Computed values

* Y4CoIrPd (P2/m): PET-OMat-S (machine-learned potential) transverse elastic wave velocity in the polycrystal 1.959 km/s, elastic Debye temperature θ<sub>D</sub> 231.8 K
* AgZn<sub>2</sub>Y<sub>3</sub> (P-3m1, #164): PET-OMAD-S (machine-learned potential) transverse elastic wave velocity in the polycrystal 2.093 km/s, elastic Debye temperature θ<sub>D</sub> 247.7 K
* Zn<sub>2</sub>Mg<sub>3</sub>CdO<sub>6</sub> (Cm, #8): MACE-MPA-0+D3(BJ) (machine-learned potential) transverse elastic wave velocity in the polycrystal 2.787 km/s, elastic Debye temperature θ<sub>D</sub> 401.4 K
* Ga<sub>2</sub>Cd<sub>2</sub>ZnLa<sub>2</sub> (Cm, #8): r2SCAN meta-GGA transverse elastic wave velocity in the polycrystal 2.079 km/s, elastic Debye temperature θ<sub>D</sub> 240.5 K
* ordered Mg<sub>0.25</sub>Cd<sub>0.75</sub>Se<sub>0.25</sub>Te<sub>0.75</sub> (Pm, #6): r2SCAN meta-GGA transverse elastic wave velocity in the polycrystal 1.666 km/s, elastic Debye temperature θ<sub>D</sub> 173.6 K
* Pb<sub>2</sub>Pt<sub>5</sub>Hf (I4/mmm, #139): HSE06 hybrid DFT transverse elastic wave velocity in the polycrystal 1.377 km/s, elastic Debye temperature θ<sub>D</sub> 176.6 K
* VHfTa<sub>8</sub>B<sub>12</sub> (C2/m, #12): SevenNet-0 (machine-learned potential) transverse elastic wave velocity in the polycrystal 2.668 km/s, elastic Debye temperature θ<sub>D</sub> 404.1 K
* Rh<sub>5</sub>Fe<sub>4</sub>Mg (P4/mmm, #123): GGA-PBEsol transverse elastic wave velocity in the polycrystal 3.063 km/s, elastic Debye temperature θ<sub>D</sub> 429.1 K
* BiCu<sub>4</sub>In<sub>4</sub>Sb<sub>3</sub> (P-43m, #215): PET-OMat-S (machine-learned potential) transverse elastic wave velocity in the polycrystal 0.911 km/s, elastic Debye temperature θ<sub>D</sub> 108.3 K
* ordered InTa<sub>0.5</sub>Nb<sub>0.5</sub>O<sub>4</sub> (C2, #5): MACE-MPA-0 (machine-learned potential) transverse elastic wave velocity in the polycrystal 2.974 km/s, elastic Debye temperature θ<sub>D</sub> 426.3 K
* MoVTi<sub>3</sub>C<sub>5</sub> (Cm, #8): PET-OMAD-S (machine-learned potential) transverse elastic wave velocity in the polycrystal 5.110 km/s, elastic Debye temperature θ<sub>D</sub> 793.2 K
* InY<sub>4</sub>SeS<sub>2</sub> (I-4m2, #119): r2SCAN meta-GGA transverse elastic wave velocity in the polycrystal 2.969 km/s, elastic Debye temperature θ<sub>D</sub> 339.3 K